First-principles data

## Pt2PdSi2 in P4/mbm
PET-OMat-S (machine-learned potential) results
C44: 28.69 GPa
Hill-averaged Poisson ratio: 0.409
vL (polycrystal): 4.322 km/s
polycrystalline shear wave velocity: 1.695 km/s
Debye temperature ΘD from the average sound velocity: 233.3 K

## Lu2La2SiGeO in Cmcm, no. 63
DFT (r2SCAN) results
formation energy per atom: -1.54 eV per atom

## Co2NiPd3 in P3m1
DFT (PBEsol) results
remark: doubtful
magneto-crystalline anisotropy energy per atom (positive values indicate an easy axis): 0.178 meV per atom
magnetocrystalline anisotropy energy density (positive for an easy axis): 2.236 MJ/m³

## TiNaK2OF5 in I4mm, no. 107
hybrid DFT (HSE06) results
calculated band gap: 6.21 eV